DFT results

We ran HSE06 on r2SCAN+rVV10 geometries on an α-In2Se3-type monolayer of In2SSe2 (S-In-Se-In-Se from the bottom) (relaxed from a polar start, fourfold metal below and sixfold above) (remark: not checked against measurements; another form is lower than the polar one) and found that its 2D sheet polarization normal to the plane (positive toward the top) is -11.54 pC/m and its electrostatic potential jump across the slab, top minus bottom vacuum is -1.304 V.
We ran HSE06 on r2SCAN+rVV10 geometries on an α-In2Se3-type monolayer of Ga2Se2Te (Se-Ga-Se-Ga-Te from the bottom) (relaxed from a polar start, fourfold metal below and sixfold above) (remark: not checked against measurements; another form is lower than the polar one) and found that its 2D sheet polarization normal to the plane (positive toward the top) is -7.39 pC/m and its electrostatic potential jump across the slab, top minus bottom vacuum is -0.835 V.